TiSiO4(100) surface (Cmmm, #65) (15.7-Å-thick slab) was studied in DFT (LDA), where its surface formation energy equals 1.15 J/m2.

MoP(11-20) surface (P-6m2, #187) (11.2-Å-thick slab) was studied in DFT-r2SCAN, where its surface formation energy equals 2.58 J/m2.

Experimentally, In (I4/mmm) has a mean surface energy of 0.63 J/m² (generally measured just below the melting point). Within DFT-r2SCAN, the (001) surface of In (I-43d) (5.6 Å film) is found to have a surface formation energy of 0.44 J/m2.

zinc-blende FeN(110) surface (F-43m, #216) (10.3-Å-thick slab) was studied in RPBE (remark: doubtful: it includes the strain energy of another functional's geometry), where its surface formation energy equals 1.32 J/m2.